Calculated properties

crystal & symmetry & system & functional & mean initial-state E$_B$(O 1s) [eV] & range of initial-state O 1s binding energies across sites [eV] \\
\hline
fergusonite YNbO$_4$ & - & element: O & r2SCAN, initial state alone & 526.40 & 0.03 \\
Sr4AlTi2NbO12 & I4/mmm & element: O & r2SCAN, initial state alone & 526.59 & 0.19 \\